SrBi2O4 (C2/m), substitutional P on the O site (site 2 of 4), 1 out of 16 | DD-r2SCANH | computed energy separation between the highest filled and lowest empty states 2.224 eV | total spin moment m_s of the cell 1 μB | largest on-site spin moment 0.359 μB
HgSnS (P-1), neutral S vacancy, 36 atoms/cell | HSE06 hybrid DFT | computed energy separation between the highest filled and lowest empty states 0.000 eV
In4P3Sb (P1) | r2SCAN+rVV10 | computed energy separation between the highest filled and lowest empty states 0.027 eV
Si6Ge5S (P3m1), well-separated dopants | DFT-LDA | computed energy separation between the highest filled and lowest empty states 0.000 eV
Sr2Ag2ZrS5 (C2/m), neutral Zr antisite on the Sr site, 30 atoms/cell | rev-vdW-DF2 | computed energy separation between the highest filled and lowest empty states 0.379 eV
PbTi2O5 (Pmmn), neutral Pb vacancy, 32 atoms/cell | GGA-PBEsol | computed energy separation between the highest filled and lowest empty states 0.871 eV
CdZn3Sn2O8 (R-3m), neutral Cd antisite on the Sn site, 28 atoms/cell | DD-PBE0 | computed energy separation between the highest filled and lowest empty states 1.089 eV | total spin moment m_s of the cell 2 μB | largest on-site spin moment 0.426 μB
Ba2LaRuO6 (P-1), Ra substituting for La, 1 in 4 | GGA-PBEsol (remark: not the ground state) | computed energy separation between the highest filled and lowest empty states 0.000 eV
cubic ZrV2O7 (Pa-3), substitutional Br on the O site (next to 1 V), 1 out of 28 | r2SCAN+D3(BJ)-ATM | computed energy separation between the highest filled and lowest empty states 0.565 eV
Ba2Nb2O7 (Cmc21), substitutional Sn on the Nb site (6-fold site), 1 out of 8 | r2SCAN meta-GGA | computed energy separation between the highest filled and lowest empty states 0.580 eV
Ga7HgP4As4 (P1), small pair separation | GGA-PBEsol | computed energy separation between the highest filled and lowest empty states 0.000 eV
Ge3Bi12Si2Te19 (P31m), middle dopant pair | DFT-LDA | computed energy separation between the highest filled and lowest empty states 0.000 eV
Ba2Si (P31m), substitutional Bi on the Si site (3-fold site), 1 out of 9 | HSE06 hybrid DFT | computed energy separation between the highest filled and lowest empty states 0.000 eV
Ca2WO5 (C2), substitutional Sc on the Ca site, 1 out of 8 | HSE06 hybrid DFT | computed energy separation between the highest filled and lowest empty states 0.000 eV
ScAgSnS4 (Imma), neutral Ag vacancy, 28 atoms/cell | GGA-PBEsol | computed energy separation between the highest filled and lowest empty states 0.000 eV
Mg3Cd4S6Se (Cm), As substituting for S (site 2 of 6), 1 in 12 | r2SCANh | computed energy separation between the highest filled and lowest empty states 1.342 eV | total spin moment m_s of the cell 1 μB | largest on-site spin moment 0.450 μB
BaGa4O7 (Pmn21), substitutional Pb on the Ga site (site 2 of 2), 1 out of 16 | GW (G0W0 from r2SCAN) | computed energy separation between the highest filled and lowest empty states 2.205 eV
MoPt7N16 (P1), close pair | r2SCAN+D3(BJ) | computed energy separation between the highest filled and lowest empty states 0.000 eV
Cd3Hg2Se5 (Cm) | SCAN+rVV10 | computed energy separation between the highest filled and lowest empty states 0.115 eV
WCl3Br (C2/m), I substituting for Cl (2-fold site), 2.78% I | r2SCAN+D3(BJ) | computed energy separation between the highest filled and lowest empty states 0.312 eV
ZnTa2O6 (Imm2), substitutional N on the O site (site 2 of 3), 1 out of 24 | HSE06 hybrid DFT | computed energy separation between the highest filled and lowest empty states 1.878 eV | total spin moment m_s of the cell 1 μB | largest on-site spin moment 0.668 μB
Ba2CuSi2O7 (P-421m), substitutional S on the O site (site 1 of 3), 1 out of 28 | HSE06 hybrid DFT | computed energy separation between the highest filled and lowest empty states 3.360 eV | total spin moment m_s of the cell 4 μB | largest on-site spin moment 0.777 μB
Ga8As7Sb (P3m1), substitutional Al on the Ga site (site 8 of 8), 12.5% Al substitution | optB88-vdW | computed energy separation between the highest filled and lowest empty states 0.000 eV
B-V2O5, substitutional Rh on the vanadium site, 12.5% Rh substitution | DD-r2SCANH | computed energy separation between the highest filled and lowest empty states 1.174 eV | total spin moment m_s of the cell 2 μB | largest on-site spin moment 0.828 μB